Calculated properties

(101) surface of α-cristobalite SiO2 with 4.9 NH2 groups per nm², band of the Si-N stretch of NH2 bonded to Si (one mode per cell) at the reacting site after the step N-H* + Hf(NEtMe)4 → N-Hf(NEtMe)3* + HNEtMe, cell area 1.6 nm²; rev-vdW-DF2 (remark: one of several forms of this termination; the product may have lower forms); bond length averaged over the stretching bonds: 1.695 Å